Computed values

We ran DFT (r2SCAN) on tetragonal AlInHgS4 (I-4) and found that its largest principal effective mass of holes is 2.02 m_e, its energy separation between the highest and second-highest valence bands at the VBM k-point is 0.40 eV, its min[E_CB2(k) − E_CB1(k)] for k near the CBM is 2.28 eV, its closest approach in energy of the top valence band to the next lower band around the VBM is 0.00 eV, its absolute CBM offset between spin channels is 0.00 eV and its absolute VBM offset between spin channels is 0.00 eV.
We ran r2SCAN with independent particles and G0W0's gap on monoclinic ZrInCl4F (C2/m) (gap: G0W0, wavelength: 230, thickness: 500) and found that its variation of the optical absorption onset with polarisation is 0.31 eV, its linear absorption coefficient at a wavelength of 230 nm is 37.36 per μm, its independent-particle electronic dielectric constant is 3.36 and its Abbe number Vd is 30.6.
When hexagonal SnCuYb (P63mc) is calculated with DFT (r2SCAN), the volume per atom is 21.5 A^3/atom.
We ran DFT (r2SCAN) on NaScCr2O8 (I-4m2) and found that its total magnetic moment per atom is 0.00 μ_B/atom.